At the DFT-r2SCAN level, AgCd2GaSe4 in I-42m shows a V/N of 27 Å³ per atom.
At the HISS level, I5PRb2 in I4mm shows a V/N of 45 Å³ per atom.